At the r²SCAN+SOC level, a substitutional Ga impurity at the Al site (GaAl) (site 4 of 5) in Al5Cu5Ag2 (No. 156) (20% Ga substitution) shows a density of states within about 0.4 eV of the Fermi level of 0.286 states/eV per atom.

According to r²SCAN, a substitutional P impurity at the As site (PAs) in CuGeAsS (No. 160) (25% P substitution) has a density of states within about 0.4 eV of the Fermi level of 0.094 states/eV per atom.

According to LDA, a substitutional Zn impurity at the Hf site (ZnHf) in CdI2-type HfTe2 (sublattice concentration 1/9) has a density of states within about 0.4 eV of the Fermi level of 0.330 states/eV per atom.

At the GGA-PBEsol level, a substitutional In impurity at the Au site (InAu) (14-fold site) in SnAu4Ca3 (No. 166) (sublattice concentration 1/16) shows a density of states within about 0.4 eV of the Fermi level of 0.403 states/eV per atom.

According to rVV10, IrBaO3 (No. 186) has a density of states within about 0.4 eV of the Fermi level of 0.487 states/eV per atom.

According to SG4, a neutral Ti-on-W antisite defect (TiW) (site 1 of 3) in W3Ti2Hf3C4 (No. 156) (supercell of 48 atoms) has a density of states within about 0.4 eV of the Fermi level of 0.736 states/eV per atom.

At the rev-vdW-DF2 level, AsS2 (P-3m1) shows a density of states within about 0.4 eV of the Fermi level of 0.460 states/eV per atom, a shear modulus (Hill average) of 17.47 GPa, a Young's modulus (Hill average) of 46.03 GPa, an elastic constant C11 of 113.2 GPa, an elastic constant C12 of 54.57 GPa and an elastic constant C13 of 16.30 GPa.

At the r²SCAN level, the neutral Au self-interstitial (Au_i) in In3AuBa (No. 107) (supercell of 25 atoms) shows a density of states within about 0.4 eV of the Fermi level of 0.368 states/eV per atom.